Computed values

With DFT-r2SCAN, we obtain for a Ga atom (bonded to 5 O at 1.87 to 2.05 Å) in amorphous InGaZnO$_{4}$ quenched at 3 K/ps (pristine structure from quench run 8) (remark: such values missed their lab check; a learned potential made the glass) a ⁷¹Ga C_Q of 10.3 MHz and an EFG asymmetry parameter η of 0.80.